C12H8AgN5O3 in C2, P = 4.5 GPa / r2SCAN+D3(BJ) / longest distance from H to its first shell of neighbours 1.079 Å / change in volume -15.77 %
ZrVS2Se2 in P-6m2 / r2SCAN+D3(BJ) / net magnetic moment 0.18 μB per atom
ordered HgS0.25Se0.75 in P3m1, in the unit cell of Cd4SSe3 / GGA-PBEsol / shear modulus (Hill average) 12.65 GPa / Young's modulus (Hill average) 35.48 GPa / elastic constant C11 78.23 GPa / elastic constant C12 55.51 GPa / elastic constant C13 46.64 GPa / elastic constant C33 91.00 GPa
Au9AlSn2 in P4/mmm / N12 / density of states within about 0.4 eV of the Fermi level 0.333 states/eV per atom
MoAu4 in C2/m, (010) plane strained biaxially by -1% / EAM (force field) / volume 17.1 Å³ per atom
Co3NiSe4S4 in C2/m / PBEsol+DMFT / largest lasting moment of a d shell in the paramagnet 0.132 μB / largest instantaneous moment of a d shell 1.362 μB / mass enhancement of the quasiparticles 1.142
chalcopyrite zinc germanium phosphide, (110) plane strained biaxially by -1% / revM06 / theoretical band gap 3.19 eV [lab value: unstrained ZnGeP2 (I-42d): band gap = 2.2 eV]
SrAuBi in P-6m2 / r2SCAN+SOC (remark: doubtful: it includes the strain energy of another functional's geometry) / formation energy -0.78 eV per atom
In2CuMnS4 in Amm2 / GGA-PBEsol / density of states within about 0.2 eV of the Fermi level 0.351 states/eV per atom / spin polarisation near the Fermi level -72.80 % / largest spin moment on one atom 3.793 μB
SrCa4MgS6 in C2/m / SevenNet-0+D3(BJ) (machine-learned potential) / bulk modulus 65 GPa
Fe2RhCo2NiGa2 in P-4m2 / GGA-PBEsol / density of states within about 0.2 eV of the Fermi level 0.804 states/eV per atom / spin polarisation near the Fermi level -46.46 % / shear modulus (Hill average) 50.40 GPa / Young's modulus (Hill average) 139.5 GPa / elastic constant C11 325.5 GPa / elastic constant C12 78.62 GPa
TiTa2W5 in Pm / MS-PBEl (remark: doubtful: it includes the strain energy of another functional's geometry) / formation energy -0.06 eV per atom